{"compound": "amorphous SiO2 surface with an OH density of 4.1 nm⁻²", "system": "reaction O-H* + HfCp(NMe2)3 → O-Hf(C5H5)(NMe2)2* + HNMe2 (HfCp(NMe2)3 = (cyclopentadienyl)tris(dimethylamido)hafnium) at a full inhibitor layer of pivalic acid (bound by tBuCOOH + OH* → C5H9O2* + H2O; 2.8 per nm²), 1.45 nm² cell, gas at 10 Pa", "method": "transition-state theory on optB88-vdW//r2SCAN+rVV10", "remark": "not checked against measurements; a spectator ligand has slipped on or left its metal; one patch of a glass that a learned potential made; the slab has a lower form; with estimated vibrations", "base-10 logarithm of the per-site net rate in s⁻¹ at 150 °C, assuming no competing reactions": -8.9, "base-10 logarithm of the per-site net rate in s⁻¹ at 250 °C, assuming no competing reactions": -8.4, "base-10 logarithm of the per-site net rate in s⁻¹ at 350 °C, assuming no competing reactions": -8.0}
{"compound": "breakdown of HCOOH* into HCO* and OH* on an Ir(111) surface carrying a preadsorbed F layer of 11.6 atoms per nm²", "system": "1.03 nm² cell", "method": "harmonic transition-state theory on optB88-vdW//rev-vdW-DF2", "remark": "the same calculation in rev-vdW-DF2 missed its lab check on clean surfaces' barriers", "log10 of the forward rate constant in s⁻¹ at 200 °C": 5.2, "log10 of the forward rate constant in s⁻¹ at 300 °C": 6.4, "log10 of the forward rate constant in s⁻¹ at 400 °C": 7.3, "300 °C reverse rate constant per site at unit coverages, log10(k/s⁻¹)": 9.7}
{"compound": "CrB-type YGe", "space_group": "Cmcm, No. 63", "system": "r2SCAN structure, axes c < a < b", "method": "r²SCAN", "v_F (Fermi-surface average) [×10⁵ m/s]": 5.59}
{"compound": "SiH2CH3* → SiHCH3* + H* on the Si-terminated TaSi2(10-12) surface", "method": "rev-vdW-DF2", "remark": "further bonds break past the saddle", "Si-H bond length in the transition state (breaking bond) [angstrom]": 2.09, "magnitude of the imaginary vibrational wavenumber at the saddle point, slab kept rigid [cm⁻¹]": 348, "net Bader charge of the adsorbate at the transition state [e]": -0.59, "zero-point energy correction to the forward activation energy [eV]": -0.07}
{"compound": "a-Si3N4 (F: 4.3 nm⁻², NH: 4.3 nm⁻²)", "system": "reaction F* + HfCl4 → Cl* + HfFCl3, 1.16 nm² cell", "method": "r2SCAN+rVV10", "remark": "this method missed its lab check on barriers; its edge-sharing tetrahedra may be unusually reactive; one patch of a glass that a learned potential made; the slab has a lower form", "activation energy from the adsorbed state [eV]": 1.13, "transition-state energy relative to the separated reactants [eV]": 0.16}
{"compound": "gaseous RhCp(CO)(PMe3)", "system": "name: carbonyl(cyclopentadienyl)(trimethylphosphine)rhodium", "method": "B2GP-PLYP-D3(BJ)//ωB97X-D3(BJ)", "remark": "not checked against measurements", "vertical IE [eV]": 6.76, "first adiabatic ionization energy [eV]": 6.53}
{"compound": "Al in place of one Ti atom 1.3 Å below the Si-terminated C49-TiSi2(021) surface", "system": "axes a < c < b, Al relaxes off the site", "method": "BEEF-vdW on rescaled rev-vdW-DF2 geometries", "remark": "the same calculation in rev-vdW-DF2 missed its lab check on pure metals; the real surface would probably be partly covered by its own adatoms; reference state: metastable, as a structure with a displaced host atom lies lower", "segregation energy E_seg with respect to the same type of site at a depth of 4.5 Å (negative if this site is favoured) [eV]": -1.12}
{"compound": "the reaction N(CH3)2* → CH3N* + CH3* on Al-terminated γ-TiAl(110)", "method": "RPBE//rev-vdW-DF2", "remark": "not checked against measurements", "ΔE of reaction with adsorbates at infinite separation [eV]": -0.35}
{"compound": "near-interface oxygen vacancy in a-ZrO2/a-Al2O3", "system": "3.1 Å into the amorphous Al2O3 from interface 2, at a site bonded to 3 Al", "method": "HSE06", "remark": "one site in one model; shallow levels aren't counted; the defect moves or rebonds away from this site; a lower structure may be missing", "equilibrium charge state for E_F = E_VBM of a-ZrO2 [e]": 2, "charge state of lowest formation energy at the conduction band minimum of amorphous ZrO2 [e]": 0.00}
{"compound": "Si(100)-(2×1):F with F–Si–Si–F dimers", "system": "surface Si atom (bonded to 4 Si; 2.7 Å below the surface's top heavy atom; one of 8 alike)", "method": "r2SCAN on r2SCAN+rVV10 geometries", "ground-state partial charge on Si from Bader analysis [e]": -0.05, "Bader charge on Si in the core-hole state, including the charge of the hole [e]": -1.51}
{"compound": "gas-phase reaction AsH2(OMe) → AsH + MeOH", "method": "CCSD(T)//PBE0-D3(BJ)", "remark": "not checked against measurements; the products need a change of spin", "one-step activation enthalpy at 298 K [kJ mol⁻¹]": 209.0}
{"compound": "Hf0.5Zr0.5O2:Sc (Pca2₁, 6.25% cation-site substitution, 1.56% of O sites vacant for charge balance)", "system": "(111) film at +3% biaxial strain, one quasi-random Hf15Zr15Sc2O63 cell, uniform polarization reversal with the polar and spacer layers swapping roles", "method": "LDA", "remark": "not checked against measurements", "ΔE between final and initial polarization states, E_final − E_initial, with dopants kept on their original sites [meV per formula unit]": 2.0, "spontaneous polarisation along c, taken as half the switched charge [μC/cm2]": 42.8}
{"compound": "4H-SiC", "space_group": "P63mc", "system": "Be on C's site, on the quasi-cubic site of C, net spin 0 μB at charge +4 and 1 μB at charge +3", "method": "HISS", "remark": "it has rearranged away from the named sites; an unsure charge correction; such values missed their lab check", "E(q = +4, R_eq of q = +3) − E(q = +4, R_eq of q = +4) [eV]": 0.55, "electron–phonon coupling strength (Huang–Rhys factor) in charge state +4, from the geometry of charge state +3": 11, "effective mode energy in charge state +4, one-dimensional +4/+3 configuration coordinate [meV]": 46, "E(q = +3, R_eq of q = +4) − E(q = +3, R_eq of q = +3) [eV]": 0.54, "electron–phonon coupling strength (Huang–Rhys factor) in charge state +3, from the geometry of charge state +4": 10, "effective mode energy in charge state +3, one-dimensional +4/+3 configuration coordinate [meV]": 48}
{"compound": "gas-phase reaction SeCl(OtBu) → SeCl + OtBu", "method": "a collision-limit estimate on PBE0-D3(BJ)", "remark": "not checked against measurements", "log10 of the upper limit to the high-pressure-limit rate constant (s⁻¹) at 200 °C": -6.4, "log10 of the upper limit to the high-pressure-limit rate constant (s⁻¹) at 300 °C": -2.1, "log10 of the upper limit to the high-pressure-limit rate constant (s⁻¹) at 400 °C": 1.0}
{"compound": "an isolated pair of neutral Xe and Pb atoms", "system": "lowest electronic state found, spin-unrestricted", "method": "scalar-relativistic r2SCAN", "number of unpaired electrons (n_α − n_β) at r = 1.6 Å": 2, "number of unpaired electrons (n_α − n_β) at r = 1.8 Å": 2, "number of unpaired electrons (n_α − n_β) at r = 2 Å": 2, "number of unpaired electrons (n_α − n_β) at r = 2.2 Å": 2, "number of unpaired electrons (n_α − n_β) at r = 2.4 Å": 2, "number of unpaired electrons (n_α − n_β) at r = 2.6 Å": 2}
{"compound": "Ru(0001) at a terrace loading of 1.0 Br/nm²", "system": "etch step *Ru + *Br → RuBr(g) (the Ru is an adatom, and takes Br from the terrace), 1.01 nm² cell", "method": "r2SCAN+rVV10", "remark": "a structure isn't fully relaxed", "ZPVE correction to the reaction barrier [eV]": -0.01}
{"compound": "H interstitial in amorphous In-Ga-Zn-O (In:Ga:Zn = 1:2:1)", "system": "Fermi level at the conduction band minimum, against ½H2", "method": "HISS", "remark": "a learned potential made the glass; not checked against measurements", "standard deviation of the defect formation energy across sites (q = +1) [eV]": 0.31, "standard deviation of E_form across sites for q = -1 (only the hydride included at q = -1) [eV]": 0.42}
{"compound": "wurtzite GaN doped with 33.3% In on the cation sites", "system": "(0001) film at -3% biaxial strain, one quasi-random Ga32In16N48 cell, lowest unconstrained path found for polarization reversal in 48 formula units", "method": "HSE06 on r2SCAN+rVV10 geometries", "computed energy gap (at the transition state) [eV]": 2.16}
{"compound": "W5Si3", "space_group": "I4/mcm", "system": "r2SCAN structure", "method": "PBEsol + Boltzmann transport with a constant relaxation time", "remark": "the same calculation in r2SCAN missed its lab check on Hall coefficients for a constant mean free path; a component's sign depends on the scattering that is assumed", "normal Hall coefficient at 295 K (low field along a, negative for n-type conduction) [×10⁻¹⁰ m³/C]": -2.97, "ordinary Hall resistivity per unit field ρ_H/B at 295 K for weak B along c (negative for electron-like conduction) [×10⁻¹⁰ m³/C]": 0.457, "ordinary Hall coefficient R_0 in the weak-field limit at 295 K, averaged over directions (negative for electron-like carriers) [×10⁻¹⁰ m³/C]": -1.83}
{"compound": "gas-phase reaction TiCl4(py) → TiCl4 + pyridine", "system": "py: pyridine", "method": "a collision-limit estimate on ωB97M-V//PBE0-D3(BJ)", "remark": "not checked against measurements", "log10 of the upper limit to the high-pressure-limit rate constant (s⁻¹) at 200 °C": 11.1, "log10 of the upper limit to the high-pressure-limit rate constant (s⁻¹) at 300 °C": 12.3}
{"compound": "BN", "space_group": "P6_3/mmc, No. 194", "system": "cleavage along the (0001) plane, layered hexagonal structure, cut between atomic planes 3.26 Å apart, with B and N outermost on both sides", "method": "r2SCAN+rVV10", "energy per unit area to pull the two half-crystals rigidly apart by 1.05 Å [J/m²]": 0.197, "energy per unit area to pull the two half-crystals rigidly apart by 1.4 Å [J/m²]": 0.250, "energy per unit area to pull the two half-crystals rigidly apart by 1.9 Å [J/m²]": 0.301, "energy per unit area to pull the two half-crystals rigidly apart by 2.6 Å [J/m²]": 0.341, "energy per unit area to pull the two half-crystals rigidly apart by 3.6 Å [J/m²]": 0.370, "rigid separation energy in the large-separation limit [J/m²]": 0.408}
{"compound": "F-covered bixbyite In2O3(111) with 3.4 F atoms per nm²", "system": "reaction In(NMe2)* + F* + HNMe2(g) → In(NMe2)2* + HF(g) at a top In atom (originally bonded to 3 O and 3 F), 1.78 nm² cell", "method": "RPBE//r2SCAN+rVV10", "remark": "not checked against measurements; a state may be metastable", "reaction energy of ligand uptake [eV]": 1.79}
{"compound": "InGaZnO4 (amorphous)", "system": "In atom (bonded to 5 O; 2.91 Å from the defect) at interstitial H (charge -1; as a hydroxyl; nearest metals Zn at 2.4 Å, Ga at 2.6 Å, In at 2.6 Å, In at 2.9 Å and Zn at 3.2 Å)", "method": "LAK on r2SCAN geometries", "remark": "such values missed their lab check, which had only other elements; a learned potential made the glass; it may ionize in a larger cell; metals trap two of the electrons, and in HSE06 such forms are almost never as stable as charge +1; includes a lasting rearrangement of the glass", "¹¹⁵In quadrupolar coupling constant C_Q [MHz]": 256}
{"compound": "4-atom Au cluster on the TiN(111) surface terminated with a monolayer of NH substituting for the next N layer", "system": "lowest form found, unreacted with the surface", "method": "RPBE", "remark": "the same calculation in r2SCAN+rVV10 missed its lab check; a larger cell may hold a lower, longer shape; a cluster came too near its periodic image; an idealized termination", "energy released per atom when isolated adatoms aggregate into the cluster (positive if exothermic) [eV]": 0.43, "ΔE for detaching one adatom to infinite separation on the surface [eV]": 0.24, "E/atom above the bulk metal [eV]": 0.89, "average binding energy per atom of the supported cluster, free-atom reference (positive = bound) [eV]": 1.56, "ΔE of fission into supported clusters of size 2 and 2 [eV]": 0.93}